{"compound": "Hf3RhZn2", "space_group": "P4/mmm, No. 123", "method": "r2SCAN meta-GGA", "plasma frequency ωp [eV]": 3.44, "rms band velocity at the Fermi level [×10⁵ m/s]": 4.52, "electrical resistivity times electron MFP [×10⁻¹⁶ Ω m²]": 19.4, "lowest plasma frequency ωp [eV]": 2.80, "largest principal value of ωp [eV]": 3.73, "product of resistivity and electron mean free path along the most favourable axis [×10⁻¹⁶ Ω m²]": 16.7}
{"compound": "Cu2InGeTe4", "space_group": "I-42m, No. 121", "method": "r2SCAN+rVV10", "plasma frequency ωp [eV]": 2.03, "rms band velocity at the Fermi level [×10⁵ m/s]": 3.06, "electrical resistivity times electron MFP [×10⁻¹⁶ Ω m²]": 38.7, "lowest plasma frequency ωp [eV]": 1.39, "largest principal value of ωp [eV]": 2.28, "product of resistivity and electron mean free path along the most favourable axis [×10⁻¹⁶ Ω m²]": 31.8}
{"compound": "Sc3In2Se6", "space_group": "C2/m", "method": "r2SCAN+rVV10", "plasma frequency ωp [eV]": 2.20, "rms band velocity at the Fermi level [×10⁵ m/s]": 3.97, "electrical resistivity times electron MFP [×10⁻¹⁶ Ω m²]": 43.0, "lowest plasma frequency ωp [eV]": 1.70, "largest principal value of ωp [eV]": 2.68, "product of resistivity and electron mean free path along the most favourable axis [×10⁻¹⁶ Ω m²]": 31.4}
{"compound": "MgGaSn4", "space_group": "P21/c, No. 14", "method": "r2SCAN meta-GGA", "plasma frequency ωp [eV]": 5.79, "rms band velocity at the Fermi level [×10⁵ m/s]": 8.82, "electrical resistivity times electron MFP [×10⁻¹⁶ Ω m²]": 13.8, "lowest plasma frequency ωp [eV]": 4.76, "largest principal value of ωp [eV]": 6.85, "product of resistivity and electron mean free path along the most favourable axis [×10⁻¹⁶ Ω m²]": 10.2}
{"compound": "Er6CoTe2", "space_group": "Amm2, No. 38", "method": "r2SCAN+rVV10", "plasma frequency ωp [eV]": 1.58, "rms band velocity at the Fermi level [×10⁵ m/s]": 1.71, "electrical resistivity times electron MFP [×10⁻¹⁶ Ω m²]": 36.8, "lowest plasma frequency ωp [eV]": 1.18, "largest principal value of ωp [eV]": 2.12, "product of resistivity and electron mean free path along the most favourable axis [×10⁻¹⁶ Ω m²]": 21.3}
{"compound": "La2Ir5Si4", "space_group": "Fmmm, No. 69", "method": "r2SCAN meta-GGA", "plasma frequency ωp [eV]": 4.07, "rms band velocity at the Fermi level [×10⁵ m/s]": 5.18, "electrical resistivity times electron MFP [×10⁻¹⁶ Ω m²]": 17.5, "lowest plasma frequency ωp [eV]": 2.56, "largest principal value of ωp [eV]": 6.01, "product of resistivity and electron mean free path along the most favourable axis [×10⁻¹⁶ Ω m²]": 9.29}
{"compound": "Sc2Mn3Ir", "space_group": "C2/m, No. 12", "method": "r2SCAN meta-GGA", "plasma frequency ωp [eV]": 3.34, "rms band velocity at the Fermi level [×10⁵ m/s]": 3.10, "electrical resistivity times electron MFP [×10⁻¹⁶ Ω m²]": 14.8, "lowest plasma frequency ωp [eV]": 3.16, "largest principal value of ωp [eV]": 3.60, "product of resistivity and electron mean free path along the most favourable axis [×10⁻¹⁶ Ω m²]": 12.1}
{"compound": "CrTi2Se4", "space_group": "C2/m, No. 12", "method": "r2SCAN meta-GGA", "plasma frequency ωp [eV]": 1.00, "rms band velocity at the Fermi level [×10⁵ m/s]": 1.92, "electrical resistivity times electron MFP [×10⁻¹⁶ Ω m²]": 104, "lowest plasma frequency ωp [eV]": 0.79, "largest principal value of ωp [eV]": 1.15, "product of resistivity and electron mean free path along the most favourable axis [×10⁻¹⁶ Ω m²]": 77.4}
{"compound": "Pt5B2", "space_group": "C2/c, No. 15", "method": "r2SCAN meta-GGA", "plasma frequency ωp [eV]": 3.57, "rms band velocity at the Fermi level [×10⁵ m/s]": 4.52, "electrical resistivity times electron MFP [×10⁻¹⁶ Ω m²]": 18.5, "lowest plasma frequency ωp [eV]": 3.18, "largest principal value of ωp [eV]": 3.79, "product of resistivity and electron mean free path along the most favourable axis [×10⁻¹⁶ Ω m²]": 16.3}
{"compound": "RaInSb", "space_group": "Pnma, No. 62", "method": "r2SCAN+rVV10", "plasma frequency ωp [eV]": 0.93, "rms band velocity at the Fermi level [×10⁵ m/s]": 4.80, "electrical resistivity times electron MFP [×10⁻¹⁶ Ω m²]": 291, "lowest plasma frequency ωp [eV]": 0.55, "largest principal value of ωp [eV]": 1.30, "product of resistivity and electron mean free path along the most favourable axis [×10⁻¹⁶ Ω m²]": 162}
{"compound": "NbNiAu", "space_group": "C2/m, No. 12", "method": "r2SCAN meta-GGA", "plasma frequency ωp [eV]": 4.67, "rms band velocity at the Fermi level [×10⁵ m/s]": 4.78, "electrical resistivity times electron MFP [×10⁻¹⁶ Ω m²]": 11.2, "lowest plasma frequency ωp [eV]": 3.30, "largest principal value of ωp [eV]": 6.27, "product of resistivity and electron mean free path along the most favourable axis [×10⁻¹⁶ Ω m²]": 6.40}
{"compound": "VWMo2", "space_group": "Fm-3m, No. 225", "method": "r2SCAN meta-GGA", "plasma frequency ωp [eV]": 7.40, "rms band velocity at the Fermi level [×10⁵ m/s]": 8.42, "electrical resistivity times electron MFP [×10⁻¹⁶ Ω m²]": 7.92}
{"compound": "TiTa8Nb2", "space_group": "C2/m", "method": "r2SCAN meta-GGA", "plasma frequency ωp [eV]": 5.12, "rms band velocity at the Fermi level [×10⁵ m/s]": 3.67, "electrical resistivity times electron MFP [×10⁻¹⁶ Ω m²]": 7.39, "lowest plasma frequency ωp [eV]": 4.31, "largest principal value of ωp [eV]": 6.31, "product of resistivity and electron mean free path along the most favourable axis [×10⁻¹⁶ Ω m²]": 4.87}
{"compound": "Sc12Cu6Ga", "space_group": "Im-3, No. 204", "method": "r2SCAN meta-GGA", "plasma frequency ωp [eV]": 1.72, "rms band velocity at the Fermi level [×10⁵ m/s]": 2.12, "electrical resistivity times electron MFP [×10⁻¹⁶ Ω m²]": 40.9}
{"compound": "ErRuGa3", "space_group": "Pm-3m, No. 221", "method": "r2SCAN meta-GGA", "plasma frequency ωp [eV]": 3.65, "rms band velocity at the Fermi level [×10⁵ m/s]": 5.20, "electrical resistivity times electron MFP [×10⁻¹⁶ Ω m²]": 20.5}
{"compound": "SrIrIn3", "space_group": "Imma", "method": "r2SCAN meta-GGA", "plasma frequency ωp [eV]": 2.07, "rms band velocity at the Fermi level [×10⁵ m/s]": 3.87, "electrical resistivity times electron MFP [×10⁻¹⁶ Ω m²]": 47.2, "lowest plasma frequency ωp [eV]": 1.96, "largest principal value of ωp [eV]": 2.29, "product of resistivity and electron mean free path along the most favourable axis [×10⁻¹⁶ Ω m²]": 38.4}